formula  functional  remark  result
cubic boron phosphide (110)/rhombohedral silver indium oxide (011̄2) stack  r2SCAN+rVV10  -  work of separation 2.09 J/m²; shortest distance across 1.41 Å; interface dipole 0.87 eV
tetragonal MnPd(110)/tetragonal Nb₅Te₄(100) stack  r2SCAN+rVV10  -  work of separation 1.38 J/m²; shortest distance across 2.50 Å; contact potential 0.04 eV
cubic lithium orthoniobate (110)/orthorhombic lanthanum indate (001) stack  r2SCAN+rVV10  -  work of separation 0.90 J/m²; shortest distance across 1.82 Å; interface dipole 0.08 eV
orthorhombic Cu₂SnTe₃(121)/monoclinic SrGa₄O₇(100) stack  r2SCAN+rVV10  this method failed a lab check: work of separation  work of separation 0.93 J/m²
gallium(010)/Re-terminated rhenium diboride (0001) (rhenium diboride structure) interface  r2SCAN+rVV10  -  work of separation 3.19 J/m²; contact angle 0 degrees; spacing 2.07 Å
Au(001) on La2SiO5(−101) (X1 oxyorthosilicate structure)  r2SCAN+rVV10  this method failed a lab check: a work of adhesion's change between two substrates  work of separation 0.81 J/m²; work of adhesion (at most twice the metal's surface energy) 0.81 J/m²; contact angle 115 degrees
Pnma Sb2S3(100) on F-43m InSb(110)  r2SCAN+rVV10  -  work of separation 0.21 J/m²; shortest distance across 2.52 Å; interface dipole 0.22 eV
platinum(111)/magnesium titanate (0001) (ilmenite structure) interface  r2SCAN+rVV10  this method failed a lab check: a work of adhesion's change between two substrates  work of separation 0.92 J/m²; work of adhesion (at most twice the metal's surface energy) 0.92 J/m²; contact angle 124 degrees